| Formula | Case | Functional | Remark | Core-level Zn 2p binding-energy shift (relative to its element's mean in the defect-free film) [eV] |
|---|---|---|---|---|
| amorphous In-Zn mixed oxide with a molar In-to-Zn ratio of 1:2 | Zn atom (neighbours O at 1.94, 1.96 and 2.03 Å; H at 1.66 Å; nearest metal Zn at 2.95 Å; 1.66 Å from the defect) at an O vacancy holding one H (charge +1; as H on metal; the missing O was bonded to 4 Zn; nearest metals Zn at 1.8 Å, Zn at 1.8 Å, Zn at 2.0 Å, Zn at 2.4 Å and Zn at 3.1 Å) | LAK ΔSCF on r²SCAN geometries | not checked against measurements; a learned potential made the glass; without the cell's charged background, about 0.2 eV higher per unit of positive charge | 0.25 |